According to SOGGA, InGa$_{2}$P$_{3}$ (P2, monoclinic) has a computed largest eigenvalue gap in the neighborhood of the Fermi level of 1.092 eV and a computed gap between the highest occupied and lowest unoccupied levels of 1.092 eV.
According to LMBJ, a Se$_{P}^{0}$ center in Zn$_{4}$P$_{6}$N$_{12}$Se (I$\bar{4}$3m, cubic) (46 atoms per supercell) has a computed largest eigenvalue gap in the neighborhood of the Fermi level of 3.091 eV and a computed gap between the highest occupied and lowest unoccupied levels of 1.120 eV.
According to HISS, a sheet of W2S3Te has a computed largest eigenvalue gap in the neighborhood of the Fermi level of 2.140 eV and a computed gap between the highest occupied and lowest unoccupied levels of 2.140 eV.
According to HSE06, a Vac$_{Se}^{0}$ center (next to 1 Al) in a sheet of InAlSe$_{3}$ (45 atoms per supercell) has a computed largest eigenvalue gap in the neighborhood of the Fermi level of 2.114 eV and a computed gap between the highest occupied and lowest unoccupied levels of 2.114 eV.